MnFeN$_2$ (space group No. 122) by DFT-PBEsol => formation energy -0.3 eV/atom
Bi2ZrO5 (space group C2) by r2SCAN+rVV10 => formation energy -2.2 eV/atom
MgRu$_2$Te$_5$ (space group No. 31) by r2SCAN+rVV10 => formation energy -0.5 eV/atom
Sr$_2$CoPdO$_4$ (space group No. 139) by r2SCAN+U => formation energy -2.0 eV/atom
La$_2$GeTe$_4$ (space group No. 115) by r2SCAN+rVV10 => formation energy -1.4 eV/atom
MgAl$_2$S$_4$ (space group No. 166) by r2SCANh => formation energy -1.4 eV/atom
LaTiVO$_6$ (space group No. 2) by DFT-r2SCAN => formation energy -3.2 eV/atom
Pb$_7$C$_2$ (space group No. 12) by DFT-r2SCAN => formation energy 0.0 eV/atom
ordered Sn$_{0.25}$Ge$_{0.25}$Si$_{0.5}$ (space group No. 147) by DFT-r2SCAN => formation energy 0.1 eV/atom
MgPNS$_2$ (space group No. 82) by r2SCAN+rVV10 => formation energy -0.9 eV/atom
MnPt$_2$AsF$_3$ (space group No. 2) by r2SCAN+rVV10 => formation energy -1.7 eV/atom
Ti$_2$Nb$_3$C (space group No. 5) by DFT-r2SCAN => formation energy -0.4 eV/atom
Sm2MoO6 (space group C2/c) by r2SCANh => formation energy -3.2 eV/atom
Mn$_3$FeGe$_3$ (space group No. 12) by DFT-r2SCAN => formation energy -0.1 eV/atom
Sn$_4$As$_2$Se (space group No. 166) by r2SCAN+rVV10 => formation energy -0.2 eV/atom
Be2(BO3)(NO3) (space group Pma2) by DFT-r2SCAN => formation energy -1.9 eV/atom
LiWO$_2$ (space group No. 15) by r2SCAN+U => formation energy -1.8 eV/atom
Bi$_2$RuO$_5$ (space group No. 71) by r2SCAN+rVV10 => formation energy -1.3 eV/atom
Pb2Cu9O8 (space group P-1) by r2SCAN+U+rVV10 => formation energy -0.6 eV/atom
V$_8$WGe (space group No. 12) by DFT-r2SCAN => formation energy -0.1 eV/atom
BaTa$_5$Ni$_3$ (space group No. 129) by DFT-r2SCAN => formation energy 0.0 eV/atom
YRuVO$_6$ (space group No. 2) by DFT-r2SCAN => formation energy -2.5 eV/atom
Mg$_2$VO$_3$ (space group No. 12) by r2SCAN+U => formation energy -2.7 eV/atom
ScNb$_3$C$_3$ (space group No. 136) by DFT-r2SCAN => formation energy -0.7 eV/atom
La2PdS5 (space group Pnma), no spin by r2SCAN+rVV10 => formation energy -1.6 eV/atom
Pd3Si2S6 (space group R-3m) by rev-vdW-DF2 => formation energy -0.4 eV/atom
Li$_3$MnAl$_3$O$_7$ (space group No. 160) by DFT-HSE06 => formation energy -2.7 eV/atom
Zn2RhO4 (space group Imma) by DFT-r2SCAN => formation energy -1.3 eV/atom
TiFeIr2 (space group Fm-3m) by DFT-r2SCAN => formation energy -0.6 eV/atom
Ta7Bi (space group P4/nmm), no spin by r2SCAN+rVV10 => formation energy 0.0 eV/atom
Ni$_2$Cu$_3$ (space group No. 213) by DFT-r2SCAN => formation energy 0.1 eV/atom
CuNiGeO$_4$ (space group No. 74) by r2SCAN+U => formation energy -1.4 eV/atom